Simulation summary

[DFT (r2SCAN)] Tm4PdTl (#216), (111) face: surface energy σ = 1.1 J/m2
[DFT (r2SCAN)] Tm2Te4O11 (C2/c), (001) surface: surface energy σ = 0.3 J/m2